Computed values

We ran DFT (PBEsol) on Sr2CdBiSb [Cmc21] and found that its energy of formation is -0.80 eV per atom.